Calculated properties

Formula & Case & Functional & Remark & Result \\
\hline
Al(CH₃)₂Cl + PH₃ → Al(CH₃)(PH₂)Cl + CH₄ (gas-phase protonolysis) & - & ωB97M-V//ωB97X-D3(BJ) & this method missed its lab check on activation energies & enthalpic barrier at 298 K from infinitely separated reactants along the singlet reaction path 104.4 kJ/mol \\
vapor-phase conversion of HfCl₄ to Hf(N(CH₃)₂)Cl₃ by protonolysis with HN(CH₃)₂ (byproduct HCl) & - & PBE0-D3(BJ)//ωB97X-D3(BJ) & the same calculation in ωB97M-V missed its lab check on activation energies; the saddle lies below the separated products & enthalpic barrier at 298 K from infinitely separated reactants along the singlet reaction path 51.7 kJ/mol \\
gas-phase abstraction Pt(CH3)2(cod) + O → Pt(CH2)(CH3)(cod) + OH & cod: 1,5-cyclooctadiene & PW6B95-D3(BJ)//ωB97X-D3(BJ) & the same calculation in ωB97M-V missed its lab check on activation energies & activation enthalpy ΔH‡ at 298 K for the triplet pathway from isolated reactants -16.8 kJ/mol \\
the gas-phase protolysis Hf(N(CH3)2)4 + (CH3)2NNH2 → Hf(CH3N(CH3)NH)(N(CH3)2)3 + HN(CH3)2 & - & PW6B95-D3(BJ)//ωB97X-D3(BJ) & the same calculation in ωB97M-V missed its lab check on activation energies & enthalpic barrier at 298 K from infinitely separated reactants along the singlet reaction path -21.7 kJ/mol \\
WO₂(OH)Cl + H₂O → WO₂(OH)₂ + HCl (gas-phase protonolysis) & - & PBE0-D3(BJ)//ωB97X-D3(BJ) & the same calculation in ωB97M-V missed its lab check on activation energies & enthalpic barrier at 298 K from infinitely separated reactants along the singlet reaction path 32.8 kJ/mol \\
VOCl₃ + N₂H₄ → VO(NH₂NH)Cl₂ + HCl (gas-phase protonolysis) & - & CCSD(T)//ωB97X-D3(BJ) & the same calculation in ωB97M-V missed its lab check on activation energies; its basis overbinds saddles with such heavy atoms, so the barrier is probably too low & enthalpic barrier at 298 K from infinitely separated reactants along the singlet reaction path -18.5 kJ/mol \\
vapor-phase ligand metathesis of SnH₂Cl₂ with SiH₄ giving SnH₃Cl and SiH₃Cl & - & CCSD(T)//ωB97X-D3(BJ) & not checked against measurements; its basis overbinds saddles with such heavy atoms, so the barrier is probably too low & enthalpic barrier at 298 K from infinitely separated reactants along the singlet reaction path 138.6 kJ/mol \\
gas-phase reaction Al(CH₃CH(CH₃)O)(CH₃)₂ + H → Al(CH₃CH(CH₂)O)(CH₃)₂ + H₂, an abstraction & - & PBE0-D3(BJ)//ωB97X-D3(BJ) & the same calculation in ωB97M-V missed its lab check on activation energies & enthalpy of activation at 298 K (doublet pathway, from separated reactants) 19.6 kJ/mol \\
the gas-phase protolysis SiCl(CH3)2(OCH3) + CH3OH → SiCl(CH3)(OCH3)2 + CH4 & - & r2SCAN-D4//ωB97X-D3(BJ) & the same calculation in ωB97M-V missed its lab check on activation energies & enthalpic barrier at 298 K from infinitely separated reactants along the singlet reaction path 141.0 kJ/mol \\
gas-phase protolysis TaH3Cp2 + CH3CH2OH → TaH3(CH3CH2O)Cp + CpH & - & PBE0-D3(BJ)//ωB97X-D3(BJ) & the same calculation in ωB97M-V missed its lab check on activation energies; part of the path wasn't followed, so the barrier may be higher & enthalpic barrier at 298 K from infinitely separated reactants along the singlet reaction path 127.2 kJ/mol \\
Br + Ta(CH₃)₃Cl₂ → HBr + Ta(CH₂)(CH₃)₂Cl₂ (abstraction, gas phase) & - & PW6B95-D3(BJ)//ωB97X-D3(BJ) & the same calculation in ωB97M-V missed its lab check on activation energies; the saddle lies below the separated products & enthalpy of activation at 298 K (doublet pathway, from separated reactants) 31.0 kJ/mol \\
gas-phase ligand exchange Ir(hfac)(CO)2 + SiH2Cl2 → IrCl(CO)2 + SiH2ClOC(CF3)(CHC(CF3)(O)) & hfac: hexafluoroacetylacetonate & r2SCAN-D4//ωB97X-D3(BJ) & not checked against measurements; the saddle lies below the separated products & enthalpic barrier at 298 K from infinitely separated reactants along the singlet reaction path 97.1 kJ/mol \\
Ta(CH₃)Cl₂I₂ + HI → TaCl₂I₃ + CH₄ (gas-phase protonolysis) & - & CCSD(T)//ωB97X-D3(BJ) & the same calculation in ωB97M-V missed its lab check on activation energies; its basis overbinds saddles with such heavy atoms, so the barrier is probably too low & enthalpic barrier at 298 K from infinitely separated reactants along the singlet reaction path 24.5 kJ/mol \\
gas-phase protolysis Ir(acac)(CO)₂ + CH₃SH → Ir(CH₃S)(CO)₂ + Hacac & Hacac: acetylacetone (enol), acac: acetylacetonate & r2SCAN-D4//ωB97X-D3(BJ) & the same calculation in ωB97M-V missed its lab check on activation energies; the saddle lies below the separated products; part of the path wasn't followed, so the barrier may be higher & enthalpic barrier at 298 K from infinitely separated reactants along the singlet reaction path 14.3 kJ/mol \\
vapor-phase ligand metathesis of MoO(CH₃)₃Cl with Al(CH₃)₃ giving MoO(CH₃)₄ and Al(CH₃)₂Cl & - & PBE0-D3(BJ)//ωB97X-D3(BJ) & not checked against measurements; the saddle lies below the separated products; a lower saddle may exist & enthalpic barrier at 298 K from infinitely separated reactants along the singlet reaction path -26.9 kJ/mol \\
B(CH₃)(OCH₃)₂ + CH₃OH → B(OCH₃)₃ + CH₄ (gas-phase protonolysis) & - & ωB97M-V//ωB97X-D3(BJ) & this method missed its lab check on activation energies & enthalpic barrier at 298 K from infinitely separated reactants along the singlet reaction path 136.2 kJ/mol \\
vapor-phase conversion of RhCl₃ to Rh(CH₃C(O)O)Cl₂ by protonolysis with CH₃C(O)OH (byproduct HCl) & - & r2SCAN-D4//ωB97X-D3(BJ) & the same calculation in ωB97M-V missed its lab check on activation energies; a ground state's spin is unsure & activation enthalpy ΔH‡ at 298 K for the triplet pathway from isolated reactants -57.1 kJ/mol \\
abstraction reaction ReCl₅ + CH₃ → ReCl₄ + CH₃Cl in the gas phase & - & PBE0-D3(BJ)//ωB97X-D3(BJ) & the same calculation in ωB97M-V missed its lab check on activation energies; strong spin-orbit coupling is left out & activation enthalpy ΔH‡ at 298 K (quartet pathway, relative to isolated reactants) -4.9 kJ/mol \\
protolysis of Rh(C4H6)Cp with CH₃OH in the gas phase, yielding Rh(CH₂CHCHCH₂)(CH₃O) + CpH & - & r2SCAN-D4//ωB97X-D3(BJ) & the same calculation in ωB97M-V missed its lab check on activation energies; the saddle lies below the separated products & enthalpic barrier at 298 K from infinitely separated reactants along the singlet reaction path 102.9 kJ/mol \\
MoBr₄ + N₂H₄ → Mo(NH₂NH)Br₃ + HBr (gas-phase protonolysis) & - & ωB97M-V//ωB97X-D3(BJ) & this method missed its lab check on activation energies; the saddle lies below the separated products & activation enthalpy ΔH‡ at 298 K for the triplet pathway from isolated reactants -21.8 kJ/mol \\
gas-phase oxidative addition of NH₃ to CoH(PF₃)₃ to form CoH₂(NH₂)(PF₃)₃ & - & ωB97M-V//ωB97X-D3(BJ) & this method missed its lab check on activation energies; a lower saddle may exist & activation enthalpy at 298 K (from separated reactants, quintet path) 347.0 kJ/mol \\
vapor-phase ligand metathesis of SiH(CH₃)₃ with SiH₄ giving SiH₂(CH₃)₂ and SiH₃CH₃ & - & PW6B95-D3(BJ)//ωB97X-D3(BJ) & not checked against measurements & enthalpic barrier at 298 K from infinitely separated reactants along the singlet reaction path 275.3 kJ/mol \\
gas-phase reaction MoCl5 + Si(OH)(NH2)3 → Mo(OSi(NH2)3)Cl4 + HCl & second reactant: a molecular model of a silanol on nitride; surface modeled: silicon nitride & PBE0-D3(BJ)//ωB97X-D3(BJ) & not checked against measurements; another of the model's groups binds in the highest saddle, which may lie too low & enthalpy of activation at 298 K (doublet pathway, from separated reactants) -35.9 kJ/mol \\
BCl₂I + HI → BClI₂ + HCl (gas-phase protonolysis) & - & PW6B95-D3(BJ)//ωB97X-D3(BJ) & the same calculation in ωB97M-V missed its lab check on activation energies & enthalpic barrier at 298 K from infinitely separated reactants along the singlet reaction path 97.1 kJ/mol \\